Relaxed structures from a DFT study of the aqueous oxidation of the Ge-H bond of Ge(SiH3)2(OH)-H (a cluster model of SiGe) by H2O2; 3 further explicit waters

They can include metastable forms and fragments. Learned potentials proposed many of the starting structures.

An intermediate (1 Ge, 16 H, 6 O and 2 Si atoms, singlet), relaxed in B3LYP-D4 in a continuum of water:
25
pbc="F F F"
O 0.95 -1.932 0.991
Ge 0.882 -0.014 0.414
Si 2.887 0.696 1.507
Si -1.207 0.504 1.489
H 1.002 -0.519 -1.038
O 0.222 2.926 0.154
O 0.755 1.851 -0.667
O -1.072 1.112 -2.346
O -0.864 -2.892 -0.589
O -2.1 -1.086 -1.785
H 0.771 -2.053 1.936
H 3.005 0.079 2.856
H 4.086 0.3 0.719
H 2.913 2.175 1.671
H -1.849 -0.759 1.949
H -2.171 1.207 0.605
H -0.982 1.34 2.699
H -2.415 -1.465 -2.624
H -0.375 1.458 -1.681
H -1.786 1.768 -2.35
H -1.611 -0.158 -2.001
H -0.148 -2.569 0.066
H -0.407 -3.472 -1.217
H 1.024 3.328 0.53
H -1.509 -1.825 -1.289

An intermediate (1 Ge, 16 H, 6 O and 2 Si atoms, singlet), relaxed in B3LYP-D4 in a continuum of water:
25
pbc="F F F"
O 0.86 -3.473 1.749
Ge 0.564 -1.87 0.786
Si 0.595 -0.157 2.457
Si -1.493 -2.417 -0.288
H 1.793 -1.843 -0.152
O -0.825 1.034 -0.463
O 0.279 0.114 -0.74
O -2.235 0.981 -2.587
O 0.379 3.223 -0.098
O 2.476 1.606 -0.628
H 1.699 -3.437 2.233
H 0.78 -0.753 3.808
H -0.679 0.606 2.469
H 1.711 0.795 2.217
H -2.048 -3.695 0.236
H -1.289 -2.571 -1.752
H -2.503 -1.354 -0.062
H -0.396 1.981 -0.335
H -1.393 1.038 -1.324
H -1.674 0.936 -3.379
H -2.756 0.161 -2.604
H 1.286 2.86 -0.281
H 0.215 3.888 -0.786
H 2.956 1.376 0.182
H 1.697 0.972 -0.66
